Simulation summary

* polar o-phase (Pca21) ZrO2 (010) film with 4 layers of metal ions and vacuum on both sides, P ∥ c, 2 H2O(ads) per face, 27 Å² cell: one-shot HSE06 on r2SCAN+rVV10 orbitals and geometries (remark: not checked against measurements; it may have no barrier to the lower form; sensitive to the arrangement of H; only metastable; the k-mesh can miss a band edge) mean electron affinity χ of the two faces, referenced to the bulk conduction band minimum 2.34 eV